| Formula | System | Functional | Remark | E$_B$(Ti 2p3/2) − E$_B$(substrate Ti 2p3/2) [eV] |
|---|---|---|---|---|
| bare TiN (100) substrate | surface Ti atom (bonded to 5 N, and to Al of the adsorbate; 0.1 Å below the adsorbate-free surface's top heavy atom) beside the adsorbed product of the step AlCl3 → AlCl2* + Cl*, adsorbed at an areal density of 0.86/nm² | PBEsol ΔSCF on r²SCAN+rVV10 geometries | its lab check passed, but had no case like this; the product may have lower forms | -0.14 |
| clean C54 TiSi$_2$(001) surface | surface Ti atom (bonded to H and 8 Si; 0.1 Å below the adsorbate-free surface's top heavy atom) beside intact adsorbed W(NtBu)2(NMe2)2, adsorbed at an areal density of 0.64/nm² | RPBE ΔSCF on r²SCAN+rVV10 geometries | its lab check passed, but had no case like this; the thin slab distorts; the surface is metastable, as it has a lower form; partly dissociated, with a bond stretched by over 18%; a bond of the surface opens | 0.21 |